formula	system	functional	height relative to the layer mid-plane (negative below) [Å]	Bader charge of Cr [e]	structural deformation energy of the sheet [eV]
Cr/1T-ZrS₂ monolayer with one upper-face S monovacancy (one Cr atom, no substrate)	at the transition state for passing through	r2SCAN+rVV10	0.20	0.90	2.73